Relaxed structures from a DFT study of these cases:
- a layer of atomic F on the Co/Si-terminated CoSi(100) surface; 5.1 F atoms/nm²
- subsurface interstitial F under the Co/Si-terminated CoSi(100) surface
- inward diffusion of F at the Co/Si-terminated CoSi(100) surface
- outward diffusion of F at the Co/Si-terminated CoSi(100) surface
- the transition state for diffusion of F into the Co/Si-terminated CoSi(100) surface

They can include metastable forms, forms that only their symmetry keeps from distorting, and reference structures, such as a clean host or a free molecule. Many lattices were held, and may come from another functional. Learned potentials proposed many of the starting structures, and made any amorphous part.

A slab (40 Co, 4 F and 40 Si atoms), relaxed in rev-vdW-DF2 with the first 24 atoms held:
84
Lattice="8.833 0 0 0 8.833 0 0 0 23.3" pbc="T T F"
Co 3.776 1.568 5.5
Co 8.193 1.568 5.5
Co 3.776 5.985 5.5
Co 8.193 5.985 5.5
Si 2.903 3.722 5.555
Si 7.319 3.722 5.555
Si 2.903 8.139 5.555
Si 7.319 8.139 5.555
Si 1.514 1.514 6.374
Si 5.93 1.514 6.374
Co 0.64 3.776 6.428
Co 5.056 3.776 6.428
Si 1.514 5.93 6.374
Si 5.93 5.93 6.374
Co 0.64 8.193 6.428
Co 5.056 8.193 6.428
Co 2.848 2.848 7.708
Co 7.265 2.848 7.708
Co 2.848 7.265 7.708
Co 7.265 7.265 7.708
Si 3.722 0.695 7.763
Si 8.139 0.695 7.763
Si 3.722 5.111 7.763
Si 8.139 5.111 7.763
Co 1.577 0.63 8.632
Co 5.992 0.628 8.63
Si 0.687 2.894 8.566
Si 5.104 2.893 8.564
Co 1.578 5.049 8.632
Co 5.993 5.049 8.633
Si 0.689 7.309 8.565
Si 5.104 7.309 8.569
Co 3.779 1.552 9.915
Co 8.197 1.553 9.919
Co 3.78 5.971 9.921
Co 8.201 5.973 9.919
Si 2.904 3.71 9.973
Si 7.32 3.711 9.969
Si 2.907 8.124 9.979
Si 7.316 8.125 9.975
Si 1.512 1.503 10.784
Si 5.927 1.493 10.781
Co 0.639 3.773 10.831
Co 5.053 3.755 10.828
Si 1.521 5.916 10.793
Si 5.929 5.916 10.795
Co 0.641 8.182 10.831
Co 5.055 8.166 10.849
Co 2.832 2.833 12.115
Co 7.243 2.836 12.107
Co 2.838 7.247 12.131
Co 7.248 7.255 12.12
Si 3.722 0.661 12.194
Si 8.138 0.671 12.206
Si 3.74 5.097 12.208
Si 8.138 5.096 12.201
Co 1.576 0.684 13.025
Co 5.983 0.655 12.993
Si 0.676 2.904 12.976
Si 5.092 2.904 12.991
Co 1.603 5.083 13.043
Co 5.989 5.055 13.002
Si 0.69 7.33 12.975
Si 5.16 7.28 13.071
Co 3.702 1.567 14.281
Co 8.121 1.577 14.302
Co 3.729 5.994 14.316
Co 8.215 6.016 14.269
Si 2.849 3.705 14.523
Si 7.253 3.755 14.494
Si 2.856 8.131 14.509
Si 7.246 8.147 14.565
Co 0.61 3.814 15.003
Co 0.622 8.252 15.002
Si 5.866 1.606 15.13
Co 5.018 3.779 15.09
Co 5.035 8.245 15.117
Si 1.424 1.653 15.306
Si 1.454 6.085 15.312
Si 5.313 6.058 15.995
F 6.898 5.877 16.479
F 1.749 1.427 16.905
F 1.666 5.77 16.911
F 4.63 5.998 17.473

A slab (40 Co, 4 F and 40 Si atoms), relaxed in rev-vdW-DF2 with the first 24 atoms held:
84
Lattice="8.833 0 0 0 8.833 0 0 0 23.3" pbc="T T F"
Co 3.776 1.568 5.5
Co 8.193 1.568 5.5
Co 3.776 5.985 5.5
Co 8.193 5.985 5.5
Si 2.903 3.722 5.555
Si 7.319 3.722 5.555
Si 2.903 8.139 5.555
Si 7.319 8.139 5.555
Si 1.514 1.514 6.374
Si 5.93 1.514 6.374
Co 0.64 3.776 6.428
Co 5.056 3.776 6.428
Si 1.514 5.93 6.374
Si 5.93 5.93 6.374
Co 0.64 8.193 6.428
Co 5.056 8.193 6.428
Co 2.848 2.848 7.708
Co 7.265 2.848 7.708
Co 2.848 7.265 7.708
Co 7.265 7.265 7.708
Si 3.722 0.695 7.763
Si 8.139 0.695 7.763
Si 3.722 5.111 7.763
Si 8.139 5.111 7.763
Co 1.577 0.626 8.636
Co 5.995 0.625 8.628
Si 0.69 2.894 8.566
Si 5.107 2.894 8.564
Co 5.988 5.048 8.635
Co 1.575 5.057 8.631
Si 0.689 7.308 8.567
Si 5.104 7.308 8.57
Co 3.801 1.549 9.907
Co 8.2 1.546 9.914
Si 2.913 3.719 9.943
Co 3.782 5.974 9.931
Co 8.195 5.973 9.92
Si 7.324 3.711 9.964
Si 2.909 8.129 9.989
Si 7.319 8.123 9.979
Si 1.497 1.484 10.788
Si 5.942 1.496 10.774
Co 0.634 3.774 10.82
Si 1.52 5.914 10.803
Si 5.928 5.91 10.801
Co 0.647 8.166 10.837
Co 5.052 8.184 10.848
Co 5.058 3.761 10.85
Co 2.822 2.814 11.993
Co 7.303 2.822 12.092
Co 2.861 7.245 12.148
Co 7.247 7.246 12.124
Si 8.168 0.66 12.217
Si 3.711 5.084 12.227
Si 8.148 5.091 12.196
Si 3.739 0.69 12.262
Co 1.59 0.637 13.042
Co 5.995 0.657 13.005
Si 5.226 2.849 12.983
Si 0.683 2.911 13.008
Co 1.547 5.106 13.034
Si 0.693 7.295 12.986
Si 5.122 7.299 13.004
Co 6.006 5.044 13.063
F 3.07 3.022 14.013
Co 8.146 1.57 14.333
Co 8.145 5.976 14.297
Co 3.787 5.949 14.367
Si 7.264 8.115 14.543
Co 3.543 1.242 14.614
Si 7.322 3.731 14.553
Si 2.823 7.971 14.595
Co 0.6 8.236 15.021
Co 5.126 3.741 15.087
Co 0.651 3.771 15.142
Co 5.073 8.2 15.076
Si 5.885 1.562 15.161
Si 5.945 6.055 15.324
Si 1.311 6.069 15.421
Si 2.867 4.128 15.462
Si 1.281 1.574 15.567
F 6.189 5.756 16.926
F 1.571 6.111 17.061
F 1.374 1.267 17.182

A slab (40 Co, 4 F and 40 Si atoms), relaxed in rev-vdW-DF2 with the first 24 atoms held:
84
Lattice="8.833 0 0 0 8.833 0 0 0 23.3" pbc="T T F"
Co 3.776 1.568 5.5
Co 8.193 1.568 5.5
Co 3.776 5.985 5.5
Co 8.193 5.985 5.5
Si 2.903 3.722 5.555
Si 7.319 3.722 5.555
Si 2.903 8.139 5.555
Si 7.319 8.139 5.555
Si 1.514 1.514 6.374
Si 5.93 1.514 6.374
Co 0.64 3.776 6.428
Co 5.056 3.776 6.428
Si 1.514 5.93 6.374
Si 5.93 5.93 6.374
Co 0.64 8.193 6.428
Co 5.056 8.193 6.428
Co 2.848 2.848 7.708
Co 7.265 2.848 7.708
Co 2.848 7.265 7.708
Co 7.265 7.265 7.708
Si 3.722 0.695 7.763
Si 8.139 0.695 7.763
Si 3.722 5.111 7.763
Si 8.139 5.111 7.763
Co 1.576 0.633 8.631
Co 5.995 0.631 8.629
Si 0.688 2.894 8.569
Si 5.106 2.895 8.565
Co 1.574 5.045 8.634
Co 5.995 5.046 8.633
Si 0.687 7.307 8.565
Si 5.104 7.308 8.566
Co 3.782 1.556 9.913
Co 8.196 1.556 9.918
Co 3.781 5.967 9.922
Co 8.199 5.967 9.923
Si 2.902 3.712 9.976
Si 7.326 3.712 9.981
Si 2.901 8.122 9.966
Si 7.319 8.123 9.971
Si 1.512 1.502 10.789
Si 5.936 1.503 10.782
Co 5.058 3.765 10.835
Si 1.512 5.904 10.797
Si 5.93 5.915 10.792
Co 0.637 8.173 10.824
Co 5.055 8.18 10.826
Co 0.642 3.756 10.858
Co 2.831 2.84 12.121
Co 7.253 2.837 12.128
Co 2.823 7.249 12.109
Co 7.245 7.245 12.113
Si 3.712 0.672 12.175
Si 8.156 0.68 12.196
Si 3.722 5.091 12.214
Si 8.148 5.081 12.214
Co 1.57 0.644 12.99
Co 6.013 0.643 12.992
Si 5.102 2.906 12.978
Co 5.995 5.091 13.045
Si 0.68 7.333 12.988
Si 5.099 7.325 12.992
Si 0.734 2.865 13.061
Co 1.579 5.096 13.058
Co 3.746 1.579 14.237
Co 8.11 1.568 14.309
Co 3.739 6.014 14.295
Co 8.156 6.006 14.289
Si 2.84 3.706 14.522
Si 7.281 3.744 14.51
Si 2.831 8.159 14.519
Si 7.255 8.12 14.552
Co 5.046 3.788 15.042
Si 5.862 1.611 15.134
Co 0.607 3.8 15.079
Co 0.589 8.252 15.065
Co 5.038 8.258 15.06
Si 1.45 6.089 15.284
Si 5.856 6.06 15.314
Si 0.84 1.647 16.018
F 2.363 1.487 16.642
F 1.711 5.754 16.878
F 6.149 5.812 16.916
F 0.011 1.575 17.427

A slab (40 Co, 4 F and 40 Si atoms), relaxed in rev-vdW-DF2 with the first 24 atoms held:
84
Lattice="8.833 0 0 0 8.833 0 0 0 23.3" pbc="T T F"
Co 3.776 1.568 5.5
Co 8.193 1.568 5.5
Co 3.776 5.985 5.5
Co 8.193 5.985 5.5
Si 2.903 3.722 5.555
Si 7.319 3.722 5.555
Si 2.903 8.139 5.555
Si 7.319 8.139 5.555
Si 1.514 1.514 6.374
Si 5.93 1.514 6.374
Co 0.64 3.776 6.428
Co 5.056 3.776 6.428
Si 1.514 5.93 6.374
Si 5.93 5.93 6.374
Co 0.64 8.193 6.428
Co 5.056 8.193 6.428
Co 2.848 2.848 7.708
Co 7.265 2.848 7.708
Co 2.848 7.265 7.708
Co 7.265 7.265 7.708
Si 3.722 0.695 7.763
Si 8.139 0.695 7.763
Si 3.722 5.111 7.763
Si 8.139 5.111 7.763
Co 1.577 0.628 8.631
Co 5.995 0.628 8.631
Si 0.689 2.895 8.565
Si 5.106 2.895 8.563
Co 5.993 5.049 8.634
Co 1.575 5.053 8.631
Si 0.689 7.309 8.568
Si 5.104 7.309 8.568
Co 3.791 1.55 9.906
Co 8.199 1.555 9.917
Co 3.782 5.969 9.924
Co 8.202 5.97 9.921
Si 2.908 3.716 9.961
Si 7.321 3.712 9.977
Si 2.905 8.123 9.98
Si 7.32 8.126 9.977
Si 1.513 1.496 10.783
Si 5.934 1.503 10.782
Co 0.644 3.766 10.834
Co 5.054 3.771 10.829
Si 1.524 5.913 10.801
Si 5.924 5.917 10.797
Co 0.645 8.181 10.84
Co 5.051 8.18 10.839
Co 2.834 2.824 12.063
Co 7.243 2.84 12.118
Co 2.85 7.245 12.136
Co 7.243 7.251 12.118
Si 3.729 0.686 12.22
Si 8.156 0.684 12.198
Si 8.149 5.089 12.196
Si 3.717 5.059 12.258
Co 5.995 0.649 12.996
Si 0.752 2.924 13.012
Si 5.059 2.89 12.965
Co 1.583 5.089 13.038
Co 6.009 5.093 13.043
Si 0.7 7.312 12.985
Si 5.101 7.306 13.013
Co 1.603 0.689 13.057
Co 8.155 1.593 14.285
Co 3.727 5.967 14.347
Co 8.16 5.992 14.273
Co 3.681 1.613 14.353
Si 7.316 3.746 14.527
Si 2.865 8.11 14.527
Si 7.269 8.122 14.542
Co 0.665 3.835 15.044
Co 5.094 3.782 14.974
Co 0.613 8.246 14.993
Si 5.89 1.619 15.103
Co 5.055 8.263 15.078
Si 1.424 1.643 15.306
Si 1.428 6.068 15.341
Si 5.87 6.058 15.325
Si 2.918 3.756 15.446
F 1.584 1.201 16.89
F 6.199 5.812 16.915
F 1.583 6.125 16.978
F 3.059 3.741 17.085

A slab (40 Co, 4 F and 40 Si atoms), relaxed in rev-vdW-DF2 with the first 24 atoms held:
84
Lattice="8.833 0 0 0 8.833 0 0 0 23.3" pbc="T T F"
Co 3.776 1.568 5.5
Co 8.193 1.568 5.5
Co 3.776 5.985 5.5
Co 8.193 5.985 5.5
Si 2.903 3.722 5.555
Si 7.319 3.722 5.555
Si 2.903 8.139 5.555
Si 7.319 8.139 5.555
Si 1.514 1.514 6.374
Si 5.93 1.514 6.374
Co 0.64 3.776 6.428
Co 5.056 3.776 6.428
Si 1.514 5.93 6.374
Si 5.93 5.93 6.374
Co 0.64 8.193 6.428
Co 5.056 8.193 6.428
Co 2.848 2.848 7.708
Co 7.265 2.848 7.708
Co 2.848 7.265 7.708
Co 7.265 7.265 7.708
Si 3.722 0.695 7.763
Si 8.139 0.695 7.763
Si 3.722 5.111 7.763
Si 8.139 5.111 7.763
Co 1.599 0.609 8.622
Si 0.722 2.929 8.557
Si 5.104 2.904 8.577
Co 5.993 5.048 8.647
Co 1.579 5.059 8.636
Si 0.686 7.304 8.572
Si 5.11 7.323 8.582
Co 5.997 0.655 8.679
Co 8.26 1.606 9.753
Co 3.744 1.571 9.917
Co 3.781 5.97 9.931
Co 8.189 5.954 9.931
Si 2.885 3.724 10.001
Si 7.302 3.71 10.033
Si 2.91 8.116 9.983
Si 7.338 8.112 9.983
Si 1.553 1.482 10.78
Si 1.521 5.921 10.796
Si 5.905 5.924 10.814
Co 0.681 8.12 10.825
Si 5.794 1.564 10.862
Co 0.637 3.797 10.889
Co 5.028 3.783 10.871
Co 5.058 8.21 10.851
F 8.046 1.347 11.662
Co 7.229 7.221 12.123
Co 2.855 7.263 12.143
Si 3.697 0.684 12.239
Co 2.787 2.856 12.172
Si 3.716 5.119 12.25
Co 7.151 3.017 12.325
Si 8.119 5.119 12.293
Si 8.116 0.237 13.028
Si 0.751 7.23 12.984
Co 1.576 0.708 13.067
Co 5.863 0.697 13.146
Si 0.661 2.958 13.116
Si 5.012 2.952 13.089
Co 1.578 5.105 13.079
Si 5.111 7.366 13.092
Co 5.935 5.146 13.151
Co 3.615 1.613 14.358
Co 3.685 6.052 14.353
Co 8.079 6.094 14.407
Co 8.036 1.732 14.619
Si 2.805 3.775 14.62
Si 2.774 8.169 14.553
Si 7.228 3.887 14.687
Co 0.495 8.312 14.974
Co 0.599 3.904 15.138
Co 4.978 3.811 15.163
Si 7.137 8.207 15.233
Co 4.935 8.266 15.222
Si 5.749 1.63 15.268
Si 1.399 1.7 15.447
Si 1.401 6.127 15.379
Si 5.74 6.068 15.443
F 1.786 1.439 17.023
F 6.018 5.773 17.048
F 1.678 6.064 16.999

A slab (40 Co, 4 F and 40 Si atoms), relaxed in rev-vdW-DF2 with the first 24 atoms held:
84
Lattice="8.833 0 0 0 8.833 0 0 0 23.3" pbc="T T F"
Co 3.776 1.568 5.5
Co 8.193 1.568 5.5
Co 3.776 5.985 5.5
Co 8.193 5.985 5.5
Si 2.903 3.722 5.555
Si 7.319 3.722 5.555
Si 2.903 8.139 5.555
Si 7.319 8.139 5.555
Si 1.514 1.514 6.374
Si 5.93 1.514 6.374
Co 0.64 3.776 6.428
Co 5.056 3.776 6.428
Si 1.514 5.93 6.374
Si 5.93 5.93 6.374
Co 0.64 8.193 6.428
Co 5.056 8.193 6.428
Co 2.848 2.848 7.708
Co 7.265 2.848 7.708
Co 2.848 7.265 7.708
Co 7.265 7.265 7.708
Si 3.722 0.695 7.763
Si 8.139 0.695 7.763
Si 3.722 5.111 7.763
Si 8.139 5.111 7.763
Co 1.573 0.645 8.638
Co 5.993 0.635 8.63
Si 0.689 2.897 8.57
Si 5.116 2.891 8.574
Co 1.583 5.044 8.633
Co 5.994 5.04 8.624
Si 0.694 7.317 8.567
Si 5.116 7.313 8.57
Co 3.794 1.566 9.909
Co 8.186 1.567 9.892
Co 3.777 5.981 9.92
Co 8.223 5.96 9.882
Si 2.907 3.711 9.964
Si 7.32 3.702 10.004
Si 2.901 8.138 9.969
Si 7.354 8.159 10.001
Si 1.43 1.496 10.828
Si 5.972 1.508 10.833
Co 0.636 3.794 10.834
Co 5.064 3.782 10.847
Si 1.51 5.93 10.798
Si 5.917 5.888 10.768
Co 0.671 8.155 10.817
Co 5.058 8.164 10.831
Co 7.254 7.068 12.009
Si 3.687 0.706 12.133
Co 2.864 2.869 12.092
Co 2.837 7.263 12.114
Co 7.287 2.884 12.231
Si 3.751 5.118 12.223
Si 8.175 5.069 12.314
F 7.46 8.805 12.92
Co 1.615 0.674 12.994
Co 5.695 0.753 13.029
Si 5.079 2.931 13.03
Si 0.818 3.012 12.983
Si 0.693 7.347 12.988
Si 5.113 7.295 13.017
Co 1.618 5.147 13.099
Co 6.006 5.084 13.18
Si 8.328 1.265 13.645
Co 3.616 1.569 14.321
Co 3.709 6.02 14.337
Co 8.176 6.103 14.414
Si 2.896 3.725 14.543
Si 2.812 8.168 14.527
Si 7.341 3.751 14.601
Co 5.074 3.664 15.134
Co 0.674 3.805 15.099
Co 5.011 8.145 15.129
Co 0.56 8.451 15.067
Si 5.708 1.454 15.278
Si 1.459 6.148 15.31
Si 5.831 6.017 15.374
Si 7.244 8.176 15.571
Si 1.53 1.704 15.688
Co 7.938 1.713 15.692
F 1.694 5.913 16.919
F 6.044 5.553 16.956
F 2.159 1.619 17.203
